When the etch step SF4(g) → F (on 2 Zn) + SF3 (on 1 O) (SF4 breaking its S-F bond) on bare wurtzite ZnO(10-10) (1.34 nm² cell) is calculated with r2SCAN+rVV10 (remark: the saddle covers only a later part of the step; charges from the smooth valence density), the Bader charge of the reacting Zn atom at the transition state is 1.26 e, the Bader charge of the reacting O atom at the transition state is -1.16 e, the Bader charge of the reacting S atom at the transition state is 2.36 e and the Bader charge of the reacting F atom at the transition state is -0.71 e. We ran CCSD(T)//ωB97X-D3(BJ) on the reaction of SiH3N(CH3)2 with CH3SH to form SiH3SCH3 and HN(CH3)2 in the gas phase (remark: the same calculation in ωB97M-V missed its lab check on activation energies; part of the path wasn't followed, so the barrier may be higher) and found that its activation enthalpy at 298 K (from separated reactants, singlet path) is 63.2 kJ/mol. We ran RPBE on r2SCAN geometries on Co diffusion via vacancies in Ag (#225) (substitutional on the Ag site, paired with V_Ag) (remark: the same calculation in r2SCAN missed its lab check on differences between solutes) and found that its activation energy of diffusion with equilibrium vacancies is 1.28 eV and its activation energy of diffusion at a fixed vacancy concentration is 0.64 eV. When an N atom (in C2H5N; bonded to 2 C, and to 2 W of the surface) of the adsorbed product of the step NMe2* → MeN=CH2* + H* (earlier: NMe2 is adsorbed alone) on pristine W(110) (adsorption density 0.88 nm⁻²) is calculated with r2SCAN ΔSCF on r2SCAN+rVV10 geometries (remark: its lab check passed, but had no case like this; the product may have lower forms), the core-level N 1s binding energy (from the Fermi level, calibrated to one measured line) is 398.58 eV. When an ordered monolayer of the phosphonic acid C11H26NO3P (R-PO(OH)2 → RPO3H* + ½ H2, R = 11-aminoundecyl) on pristine Rh(111) (areal density 4.02 nm⁻², 1-molecule supercell) is calculated with rev-vdW-DF2 (remark: not checked against measurements), the reaction energy per molecule (from the uncoated surface and the gas, negative if favourable) is -2.45 eV, the reaction energy per area (from the uncoated surface and the gas, negative if favourable) is -9.8 eV/nm² and the work function of the uncoated surface is 5.46 eV. When F at an interstitial site (F_i) in tantalum boride (TaB2) (#191) (P_F2 = 1 bar, solid solution only, compounds not considered) is calculated with DFT-r2SCAN (remark: not checked against measurements; the real crystal is probably full of vacancies, unlike this ideal one), the log10 of the solubility in F atoms per host atom (100 °C) is -49.1, the log10 of the solubility in F atoms per host atom (400 °C) is -29.3 and the log10 of the solubility in F atoms per host atom (800 °C) is -20.0. When the reaction of AlH(CH3)I with HI to form AlHI2 and CH4 in the gas phase is calculated with ωB97M-V//ωB97X-D3(BJ), the reaction enthalpy at 298 K is -137.5 kJ/mol, the Gibbs energy of reaction at 100 °C and 1 bar is -128.7 kJ/mol, the Gibbs energy of reaction at 200 °C and 1 bar is -126.2 kJ/mol, the Gibbs energy of reaction at 300 °C and 1 bar is -123.6 kJ/mol and the Gibbs energy of reaction at 400 °C and 1 bar is -120.8 kJ/mol. When an As vacancy with added H near the interface of Al2O3 on cation-terminated In0.5Ga0.5As(001) (2.0 Å into the In0.5Ga0.5As from interface 1, the upper cation-terminated (001) face of In0.5Ga0.5As against Al2O3) is calculated with DFT-r2SCAN (remark: one site in one model; includes a wider rearrangement of the stack; not checked against measurements), the binding energy (positive if bound) relative to interstitial H 7.3 Å into the In0.5Ga0.5As (Fermi level at the VBM of In0.5Ga0.5As) is 0.71 eV, the binding energy (positive if bound) relative to interstitial H 7.3 Å into the In0.5Ga0.5As (Fermi level at mid-gap of In0.5Ga0.5As) is 0.91 eV and the binding energy (positive if bound) relative to interstitial H 7.3 Å into the In0.5Ga0.5As (Fermi level at the CBM of In0.5Ga0.5As) is 1.10 eV. We ran r2SCAN+rVV10 on the reaction Si-O + H2 → Si-H + H-O of one molecule with one Si-O bond in amorphous ZrSiO4 (at one 1.65 Å bond picked as typical, with the attacked Si bonded to 4 O, and the leaving O to 1 Si and 2 Zr at angles of 98° and 139° to the bond) (remark: this method missed its lab check on reaction energies; a learned potential made the glass; the search is unsure in glasses with a metal; the attacked bond doesn't fully break) and found that its free energy of reaction (each gas at 1 bar, 25 °C) is 2.36 eV, its free energy of reaction (each gas at 1 bar, 400 °C) is 2.85 eV and its free energy of reaction (each gas at 1 bar, 900 °C) is 3.50 eV. When fluorine atoms inserted at random interstitial positions in Ta (#229) (12.0 for every 100 atomic sites of the perfect crystal) is calculated with r2SCAN on PBEsol geometries (remark: not fully relaxed), the density of states at the Fermi level is 0.82 states/(eV atom). We ran PBEsol on rescaled r2SCAN geometries on one additional S atom incorporated in an amorphous MoN matrix (mean across simulation boxes, uncorrected for zero-point motion) (remark: not checked against measurements; an unconverged hop may be higher; leaves out a cell with no converged saddle; for H in metallic glasses such barriers are mostly above the measured ones; a learned potential made the glass) and found that its activation energy of permeation (per atom, from triplet S2 gas) is 2.07 eV. When ZnS (wurtzite), Mg content 33.3% of cation sites (zero stress, one Zn32Mg16S48 special quasirandom structure (SQS)) is calculated with DFT-r2SCAN (remark: not checked against measurements), the lattice constant a is 3.879 Å and the lattice constant c is 6.326 Å. When the wet-etch step in which aqueous OH⁻ with N(CH3)4⁺ cleaves the Ge-Ge bond of Ge(GeH3)2(OH)-GeH3 (cluster model of Ge) (explicit solvation by 3 extra waters, 1 molar etchant in preassociated form, direct channel, not via an adduct) is calculated with B3LYP-D4/C-PCM (remark: this method missed its lab check; ωB97M-V's barriers for Ge and SiGe are far above those from measured etch rates), the Gibbs energy rise at 25 °C (between the two points that set ωB97M-V's barrier) is 81.6 kJ/mol. When CHCHNH(ads) → CHCHN(ads) + H(ads) on Al-terminated NiAl(100) is calculated with RPBE//rev-vdW-DF2 (remark: not checked against measurements), the reaction energy (each species adsorbed separately) is -0.14 eV. When an O-on-N antisite defect (ON) in sinoite (N2OSi2) (total magnetic moment 1 μB for q = -2 and 0 μB for q = -3) is calculated with DFT-HSE06 (remark: one charge is never the lowest (negative U)), the mass-weighted displacement ΔQ between the charge states (-2/-3) is 4.85 amu^½ Å and the largest displacement of an atom between the charge states (-2/-3) is 0.71 Å. When an As–Ca defect pair (AsN–CaGa) in gallium nitride (GaN) (charge 0, spin 1/2, about C3v symmetry, nucleus: Ga with 4 N at 1.92 to 2.02 Å, 5.06 Å from the atom with the most spin, mean of 3 alike) is calculated with DD-PBE0 on HSE06 geometries (remark: the isotropic part lacks core polarization), the isotropic ⁶⁹Ga hyperfine coupling a is -4.84 MHz and the axial ⁶⁹Ga hyperfine coupling b (A∥ = a + 2b) is 1.08 MHz.